Simulation summary

When monoclinic cesium uranium zirconium selenide Cs2U2ZrSe6 (C2/m) is calculated with r²SCAN+rVV10, the density of states at the Fermi energy including spin-orbit interaction is 0.14 per eV per atom.

When Rb3Pm3ThSe8 (R-3m) is calculated with r²SCAN+rVV10, the hole effective mass in the ab plane is 0.69 mₑ and the hole effective mass along c is 8.0 mₑ.